Simulation summary

Task: estimate the transition-state theory on r²SCAN+rVV10 result for the reaction MoO2Cl2 → MoOCl2* + O* at a full inhibitor layer of 3-hexyne (bound by hexyne → C6H9* + ½ H2; 3.2 per nm²) on bare Ru(0001) (1.57 nm² cell, gas at 10 Pa) (remark: not checked against measurements; from a constrained structure, not a true saddle; the inhibitors move aside, over an unknown barrier; the top may be a constrained point on the way into the layer; with estimated vibrations).
Answer: Arrhenius activation energy of the reaction from the adsorbed state (400 °C) 0.85 eV, log10 of the prefactor of the reaction from the adsorbed state in s⁻¹ (400 °C) 12.6, log10 of the rate constant of the reaction from the adsorbed state in s⁻¹ (400 °C) 6.3, log10 of the reverse rate constant in s⁻¹ (400 °C) 5.3 and log10 of the forward rate per site in s⁻¹, ignoring the reverse reaction (400 °C) -2.0

Q: What does transition-state theory on optB88-vdW//r²SCAN+rVV10 give for the reaction Mo(cht)(CO)3 → Mo(cht)(CO)3* (between the inhibitors; Mo(cht)(CO)3 = tricarbonyl(cycloheptatriene)molybdenum) at a full inhibitor layer of ethanol (bound by EtOH → C2H5O* + ½ H2; 5.9 per nm²), less one molecule per cell, on clean molybdenum (110) surface (1.54 nm² surface unit cell, gas-phase pressure of 10 Pa) (remark: not checked against measurements; from a constrained structure, not a true saddle; the inhibitors move aside, over an unknown barrier; the reference layer relaxed to a lower form; the top may be a constrained point on the way into the layer; with estimated vibrations)?
A: The Arrhenius activation energy of the reaction from the adsorbed state (250 °C) is 1.14 eV, the log10 of the rate constant of the reaction from the adsorbed state in s⁻¹ (250 °C) is -0.9, the log10 of the reverse rate constant in s⁻¹ (250 °C) is -26.1 and the log10 of the reaction probability per collision (250 °C) is -13.1.

Task: estimate the transition-state theory on ωB97M-V//r²SCAN+rVV10 result for the reaction O-H* + MoO2Br2 → O-MoO2Br* + HBr at a full inhibitor layer of (dimethylamino)trimethylsilane (bound by SiMe3(NMe2) + H* → SiC3H9* + C2H7N; 2.8 per nm²) on a-SiO2 (4.1 OH/nm²) (1.45 nm² surface unit cell, gas-phase pressure of 10 Pa) (remark: not checked against measurements; one patch of a glass that a learned potential made; the slab has a lower form; with estimated vibrations).
Answer: Arrhenius activation energy of the reaction from the adsorbed state (400 °C) 1.16 eV, log10 of the rate constant of the reaction from the adsorbed state in s⁻¹ (400 °C) 3.3, log10 of the reverse rate constant in s⁻¹ (400 °C) 5.5 and log10 of the reaction probability per collision (400 °C) -11.0

Task: estimate the transition-state theory on ωB97M-V//r²SCAN+rVV10 result for the reaction O-H* + HfCl4 → O-HfCl3* + HCl at a full inhibitor layer of bis(dimethylamino)dimethylsilane (bound by SiMe2(NMe2)2 + H* → SiC4H12N* + C2H7N; 2.3 per nm²) on hydroxylated m-ZrO2(-111) with 4.5 × 10¹⁴ bridging OH/cm² (1.33 nm² surface unit cell, gas-phase pressure of 10 Pa) (remark: not checked against measurements; a higher saddle may lie on the way; from a constrained structure, not a true saddle; the reference layer relaxed to a lower form; the true top may be higher; with estimated vibrations).
Answer: Arrhenius activation energy of the reaction from the adsorbed state (250 °C) 2.63 eV, log10 of the rate constant of the reaction from the adsorbed state in s⁻¹ (250 °C) -13.0 and log10 of the reaction probability per collision (250 °C) -26.6

Q: What does transition-state theory on rev-vdW-DF2//r²SCAN+rVV10 give for the reaction Hf(OtBu)4 → C16H35HfO4* + H* (by C-H scission; Hf(OtBu)4 = tetrakis(tert-butoxo)hafnium) at a full inhibitor layer of pyridine (bound by pyridine → C5H4N* + ½ H2; 4.7 per nm²) on clean copper (111) surface (1.48 nm² surface unit cell, gas-phase pressure of 10 Pa) (remark: not checked against measurements; a higher saddle may lie on the way; the inhibitors move aside, over an unknown barrier; with estimated vibrations)?
A: The Arrhenius activation energy of the reaction from the adsorbed state (250 °C) is 3.19 eV, the log10 of the rate constant of the reaction from the adsorbed state in s⁻¹ (250 °C) is -19.1, the log10 of the reverse rate constant in s⁻¹ (250 °C) is 9.8 and the log10 of the reaction probability per collision (250 °C) is -34.0.

Task: estimate the transition-state theory on HSE06-D3(BJ)//r²SCAN+rVV10 result for the reaction O-H* + Si(nPr)(OMe)3 → O-Si(nPr)(OMe)2* + MeOH (Si(nPr)(OMe)3 = trimethoxy(propyl)silane) on a-TiO2 (4.1 OH/nm²) (1.46 nm² surface unit cell, gas-phase pressure of 10 Pa) (remark: r2SCAN+rVV10 missed its lab check on sticking probabilities; one patch of a glass that a learned potential made; the saddle covers only part of the step; the saddle may be that of another motion; with estimated vibrations).
Answer: Arrhenius activation energy of the reaction from the adsorbed state (250 °C) 0.61 eV, log10 of the rate constant of the reaction from the adsorbed state in s⁻¹ (250 °C) 4.9, log10 of the reverse rate constant in s⁻¹ (250 °C) 12.3 and log10 of the reaction probability per collision (250 °C) -2.3

Task: estimate the transition-state theory on optB88-vdW//r²SCAN+rVV10 result for the reaction N-H* + SiMe3(NEt2) → N-SiMe3* + HNEt2 (SiMe3(NEt2) = (diethylamino)trimethylsilane) on amorphous Si3N4 with 4.3 NH2 and 4.3 NH per nm² (1.16 nm² cell, gas at 10 Pa) (remark: r2SCAN+rVV10 missed its lab check on sticking probabilities; its edge-sharing tetrahedra may be unusually reactive; one patch of a glass that a learned potential made; the slab has a lower form).
Answer: Arrhenius activation energy of the reaction from the adsorbed state (250 °C) 1.49 eV, log10 of the rate constant of the reaction from the adsorbed state in s⁻¹ (250 °C) -3.7, log10 of the reverse rate constant in s⁻¹ (250 °C) -5.1 and log10 of the reaction probability per collision (250 °C) -13.3

Task: estimate the transition-state theory on r²SCAN+rVV10 result for the reaction Mo(PhEt)2 → C16H19Mo* + H* (by C-H scission, on the surface's metal atoms; Mo(PhEt)2 = bis(ethylbenzene)molybdenum) at a full inhibitor layer of pyridine (bound by pyridine → C5H4N* + ½ H2; 4.5 per nm²), less one molecule per cell, on bare TiN(100) slab (1.78 nm² surface unit cell, gas-phase pressure of 10 Pa) (remark: not checked against measurements; an unconfirmed saddle; with estimated vibrations).
Answer: Arrhenius activation energy of the reaction from the adsorbed state (250 °C) 1.96 eV, log10 of the prefactor of the reaction from the adsorbed state in s⁻¹ (250 °C) 12.8 and log10 of the rate constant of the reaction from the adsorbed state in s⁻¹ (250 °C) -6.1

Task: estimate the transition-state theory on r²SCAN+rVV10 result for the reaction benzaldehyde → C7H5O* + H* (by C-H scission) on bare W(110) (1.13 nm² cell, gas at 10 Pa) (remark: this method missed its lab check on sticking probabilities; a lower path may exist).
Answer: Arrhenius activation energy of the reaction from the adsorbed state (250 °C) 0.56 eV, log10 of the prefactor of the reaction from the adsorbed state in s⁻¹ (250 °C) 13.2, log10 of the rate constant of the reaction from the adsorbed state in s⁻¹ (250 °C) 7.9, log10 of the reverse rate constant in s⁻¹ (250 °C) 3.0 and log10 of the reaction probability per collision (250 °C) 0.0

Q: What does transition-state theory on rev-vdW-DF2//r²SCAN+rVV10 give for the reaction [CH3S]* + MoO2Cl2 → Cl* + [CH3S]MoO2Cl at a full inhibitor layer of methanethiol (bound by MeSH + OH* → CH3S* + H2O; 4.5 per nm²), less one molecule per cell, on a-Al2O3 (7.2 OH/nm²) (1.11 nm² surface unit cell, gas-phase pressure of 10 Pa) (remark: not checked against measurements; one patch of a glass that a learned potential made; the slab has a lower form; with estimated vibrations)?
A: The Arrhenius activation energy of the reaction from the adsorbed state (400 °C) is 1.05 eV, the log10 of the rate constant of the reaction from the adsorbed state in s⁻¹ (400 °C) is 5.9, the log10 of the reverse rate constant in s⁻¹ (400 °C) is 7.1 and the log10 of the reaction probability per collision (400 °C) is -4.2.

Task: estimate the transition-state theory on optB88-vdW//r²SCAN+rVV10 result for the reaction Mo(PhEt)2 → Mo(PhEt)* + PhEt* (Mo(PhEt)2 = bis(ethylbenzene)molybdenum) on clean platinum (111) surface (1.07 nm² surface unit cell, gas-phase pressure of 10 Pa) (remark: r2SCAN+rVV10 missed its lab check on sticking probabilities; crowded by its periodic images; from a constrained structure, not a true saddle; its electronic state is in doubt; the adsorbed molecule has a nearly broken bond; with estimated vibrations).
Answer: Arrhenius activation energy of the reaction from the adsorbed state (250 °C) 0.48 eV and log10 of the rate constant of the reaction from the adsorbed state in s⁻¹ (250 °C) 10.8

Q: What does transition-state theory on r²SCAN+rVV10 give for the reaction O-H* + Hf(NMe2)4 → O-Hf(NMe2)3* + HNMe2 (Hf(NMe2)4 = tetrakis(dimethylamido)hafnium) at a full inhibitor layer of aniline (bound by aniline + OH* → C6H6N* + H2O; 4.2 per nm²), less one molecule per cell, on a-HfO2 (6.7 OH/nm²) (1.19 nm² surface unit cell, gas-phase pressure of 10 Pa) (remark: not checked against measurements; a surface atom is drawn up, over an unknown barrier; an unconfirmed saddle; one patch of a glass that a learned potential made; with estimated vibrations)?
A: The Arrhenius activation energy of the reaction from the adsorbed state (250 °C) is 1.18 eV, the log10 of the prefactor of the reaction from the adsorbed state in s⁻¹ (250 °C) is 9.2, the log10 of the rate constant of the reaction from the adsorbed state in s⁻¹ (250 °C) is -2.2, the log10 of the reverse rate constant in s⁻¹ (250 °C) is 6.4 and the log10 of the reaction probability per collision (250 °C) is -13.4.

Q: What does transition-state theory on r²SCAN+rVV10 give for the reaction [C6H6N]* + MoCl5 → Cl* + [C6H6N]MoCl4 at a full inhibitor layer of aniline (bound by aniline → C6H6N* + ½ H2; 4.3 per nm²) on bare NiAl(110) (0.92 nm² cell, gas at 10 Pa) (remark: not checked against measurements; a lower path may exist; from a constrained structure, not a true saddle; the adsorbed precursor is ionized, so this holds only at about one per cell; the top may be a constrained point on the way into the layer; with estimated vibrations)?
A: The Arrhenius activation energy of the reaction from the adsorbed state (400 °C) is 2.00 eV, the log10 of the prefactor of the reaction from the adsorbed state in s⁻¹ (400 °C) is 12.6 and the log10 of the rate constant of the reaction from the adsorbed state in s⁻¹ (400 °C) is -2.3.

Q: What does transition-state theory on rev-vdW-DF2//r²SCAN+rVV10 give for the reaction O-H* + HfCl4 → O-HfCl3* + HCl at a full inhibitor layer of acetylacetone (enol) (bound by Hacac + OH* → C5H7O2* + H2O; 2.8 per nm²) on model of the native oxide film on cobalt, wurtzite CoO(0001) with bridging OH at a surface density of 5.7 nm⁻² (1.40 nm² surface unit cell, gas-phase pressure of 10 Pa) (remark: not checked against measurements; from a constrained structure, not a true saddle; the products lie above the transition state; this method nearly closes the oxide's gap; with estimated vibrations)?
A: The Arrhenius activation energy of the reaction from the adsorbed state (250 °C) is 0.64 eV, the log10 of the rate constant of the reaction from the adsorbed state in s⁻¹ (250 °C) is 6.9 and the log10 of the reaction probability per collision (250 °C) is 0.0.

Q: What does transition-state theory on HSE06-D3(BJ)//r²SCAN+rVV10 give for the reaction OH* + BuPO3H2 → O2P(OH)Bu* + H2O (BuPO3H2 = butylphosphonic acid) on a-Ta2O5 (4.7 OH/nm²) (1.27 nm² surface unit cell, gas-phase pressure of 10 Pa) (remark: r2SCAN+rVV10 missed its lab check on sticking probabilities; a higher saddle may lie on the way; a lower path may exist; one patch of a glass that a learned potential made; the slab has a lower form; with estimated vibrations)?
A: The Arrhenius activation energy of the reaction from the adsorbed state (250 °C) is 0.15 eV, the log10 of the rate constant of the reaction from the adsorbed state in s⁻¹ (250 °C) is 12.2, the log10 of the reverse rate constant in s⁻¹ (250 °C) is 12.3 and the log10 of the reaction probability per collision (250 °C) is 0.0.